monoclinic magnesium cobalt molybdenum oxide Mg11CoMo12O48 [C2] by r²SCAN+U -> mass per unit volume 1.44 g/cm3, decomposition energy ΔE_d (compound minus competing phases) 84 meV atom⁻¹
triclinic barium molybdenum nitride Ba2MoN2 [P-1] by r²SCAN+rVV10 -> formation energy per atom -0.80 eV/atom
orthorhombic molybdenum nickel phosphide Mo5NiP2 [Pmmn] by r²SCAN+rVV10 -> formation energy per atom -0.32 eV/atom
CoInIrS4 [P21/m] by r²SCAN+rVV10 -> atomic volume 20.2 Å³ per atom
monoclinic aluminum rhodium zirconium oxide AlRhZrO5 [Pc] by DFT (r2SCAN) -> atomic volume 10.3 Å³ per atom
triclinic B13As3 [P1] by hybrid DFT (HSE06) -> calculated energy gap 2.21 eV
Rb2K4CdP2Te [P4/mmm] by DFT (r2SCAN) -> atomic volume 38.0 Å³ per atom
Tl2Ba2GeSe5 [P-1] by DFT (r2SCAN) -> atomic volume 32.1 Å³ per atom
InMoO6 [C2/m] by r²SCAN+rVV10 -> calculated energy gap 2.88 eV
tetragonal tantalum molybdenum carbide Ta3Mo3C [P4/mmm] by DFT (r2SCAN) -> formation energy per atom -0.33 eV/atom
Li7Au3Bi6 [I-43d] by DFT (r2SCAN) -> magnetic moment 0.00 μB per atom
trigonal YLiTeS [P3m1] by hybrid DFT (HSE06) -> calculated energy gap 1.61 eV
tetragonal nickel palladium telluride NiPd5Te [P4/mmm], u: 4.0, double counting: fixed, bands: pbesol, kelvin: 600 by PBEsol+DMFT at 600 K with U = 4 eV and a fixed double counting, paramagnetic -> DMFT gap in the paramagnetic phase 0.0 eV, DMFT mass enhancement 1/Z 1.73, γ per formula unit (DMFT) 22.7 mJ/(mol K²), maximum persistent local magnetic moment along one axis in the paramagnetic state (DMFT) 0.72 Bohr magnetons, largest DMFT instantaneous local moment m_inst along the spin quantisation axis 1.14 Bohr magnetons
cubic La-Ni-Au compound La12Ni6Au [Im-3] by DFT (r2SCAN) -> incompressibility 42 GPa
rhombohedral copper molybdenum oxide Cu2Mo2O5 [R-3m] by DFT (r2SCAN) (remark: the magnetic order is undecided) -> magnetic moment 0.03 μB per atom
trigonal BaYO4B [P3_121] by DFT (r2SCAN) -> mass per unit volume 4.91 g/cm3, decomposition energy ΔE_d (compound minus competing phases) 19 meV atom⁻¹, cohesive energy 6.70 eV/atom